Task: estimate the a mean-field microkinetic model on r²SCAN+rVV10//rev-vdW-DF2 (worse than guessing on published processes) result for thermal ALD of Rh on Rh(111) from [RhCl(PF3)2]2, then NH3 (doses: 10 Pa for 2 s then 100 Pa for 10 s, with 5 s purges) (remark: this model missed its lab check; depends on steps whose barriers are unknown; the slab's lower magnetic state isn't used; no growth of Rh; that may be false, as this functional puts deposition too far uphill; not yet steady).
Answer: net number of Rh atoms deposited per unit area per cycle at 200 °C 0.014 atoms/nm²

Task: estimate the a mean-field microkinetic model on rev-vdW-DF2 (worse than guessing on published processes) result for thermal ALD of RhSi on Si-terminated MnP-type RhSi(011) (axes b < a < c) from Rh(acac)(CO)2, then SiH3N(CH3)2 (doses: 10 Pa for 2 s then 100 Pa for 10 s, with 5 s purges, acac: acetylacetonate) (remark: this model missed its lab check; growth from the precursor alone may be false; the precursor already loosens a ligand as it lands; the model has no sink for the precursor's carbon, so any that stays limits growth; saturation is unsure, as dense layers rebuild the surface; no growth of RhSi, with solid C favoured; that may be false, as this functional puts deposition too far uphill).
Answer: net number of Rh atoms deposited per unit area per cycle at 100 °C 0.00 atoms/nm² and net number of Si atoms deposited per unit area per cycle at 100 °C 0.00 atoms/nm²